DFT results

When Mn2FeCo5Ni12 (Pm, #6) is calculated with HSE06 (remark: doubtful: it includes the strain energy of another functional's geometry), the excess enthalpy over a mechanical mixture of P21/m MnFe3Ni6 and P21/m MnCo3Ni6 is -22.95 meV/atom.